Computed values

With r2SCAN+rVV10, we obtain for GaInZnTe$_{4}$ (space group No. 82) a net magnetic moment of 0.00 μB/atom.
Calculations on Er$_{2}$CO (space group No. 15) with r2SCAN (remark: 4f moments left out) yield a net magnetic moment of 0.00 μB/atom.
Calculations on magnesium orthotitanate (space group No. 139) with r2SCAN yield a net magnetic moment of 0.00 μB/atom.
With r2SCAN, we obtain for V2Pt3 (space group I4/mmm) a net magnetic moment of 0.00 μB/atom.
Calculations on Ta$_{3}$AgO$_{8}$ (space group No. 14) with r2SCAN yield a net magnetic moment of 0.00 μB/atom.
Calculations on MnScGe (space group No. 62) with r2SCAN yield a net magnetic moment of 0.00 μB/atom.
Calculations on Al$_{7}$Ga$_{24}$SbN$_{32}$ (space group No. 1) with r2SCANh yield a net magnetic moment of 0.00 μB/atom.
Calculations on La$_{3}$SbSe$_{2}$ (space group No. 71) with r2SCAN+rVV10 yield a net magnetic moment of 0.00 μB/atom.
With HSE06, we obtain for Ga$_{3}$MgEu$_{2}$ (space group No. 8) (remark: the magnetic order is undecided) a net magnetic moment of 0.00 μB/atom.
With r2SCAN, we obtain for Ti6CN5 (space group C2/m) a net magnetic moment of 0.00 μB/atom.
Calculations on MgCu$_{2}$SiTeSe$_{3}$ (space group No. 8) with HSE06 yield a net magnetic moment of 0.00 μB/atom.
With r2SCAN+rVV10, we obtain for scheelite-type yttrium orthovanadate (space group No. 88) a net magnetic moment of 0.00 μB/atom.
Calculations on VAgTeO$_{6}$ (space group No. 163) with r2SCAN yield a net magnetic moment of 0.00 μB/atom.
With r2SCAN, we obtain for half-Heusler NiTiSb a net magnetic moment of 0.00 μB/atom.
With r2SCAN+D4, we obtain for trigonal GST a net magnetic moment of 0.00 μB/atom.
Calculations on AuAgTe (space group No. 12) with r2SCAN yield a net magnetic moment of 0.00 μB/atom.
Calculations on IrLaCa$_{3}$ (space group No. 12) with r2SCAN yield a net magnetic moment of 0.00 μB/atom.
Calculations on Pd$_{3}$EuB (space group No. 221) with r2SCAN yield a net magnetic moment of 0.00 μB/atom.
With r2SCAN+rVV10, we obtain for InIrBa$_{3}$ (space group No. 14) a net magnetic moment of 0.00 μB/atom.
Calculations on TiMnSr$_{2}$O$_{5}$ (space group No. 46) with r2SCAN+U yield a net magnetic moment of 0.00 μB/atom.
Calculations on CuPm$_{6}$S$_{5}$ (space group No. 12) with r2SCAN (remark: 4f moments left out) yield a net magnetic moment of 0.00 μB/atom.
With r2SCAN, we obtain for Ti$_{2}$Si$_{3}$ (space group No. 69) a net magnetic moment of 0.00 μB/atom.
With r2SCAN, we obtain for AlInZr (space group No. 141) a net magnetic moment of 0.00 μB/atom.
With r2SCAN+rVV10, we obtain for GaTb$_{3}$Te$_{2}$ (space group No. 12) (remark: 4f moments left out) a net magnetic moment of 0.00 μB/atom.
Calculations on Ce2FeIr3 (space group R-3m) with r2SCAN yield a net magnetic moment of 0.33 μB/atom.
Calculations on InAg (space group No. 62) with r2SCAN yield a net magnetic moment of 0.00 μB/atom.
Calculations on V$_{4}$Sr$_{4}$O$_{11}$ (space group No. 6) with HSE06 yield a net magnetic moment of 0.00 μB/atom.
With HSEsol, we obtain for Cs$_{10}$As$_{2}$S$_{8}$ICl$_{3}$ (space group No. 8) a net magnetic moment of 0.00 μB/atom.
With PBEsol, we obtain for La8Hf15Ir16Cu (space group P-4m2) a net magnetic moment of 0.00 μB/atom.
Calculations on La$_{3}$PbI$_{3}$ (space group No. 214) with r2SCAN yield a net magnetic moment of 0.00 μB/atom.
With HSE06, we obtain for enargite-type copper thiophosphate a net magnetic moment of 0.00 μB/atom.
With r2SCAN+rVV10, we obtain for Cu2Ga2Te3Se (space group C2) a net magnetic moment of 0.00 μB/atom.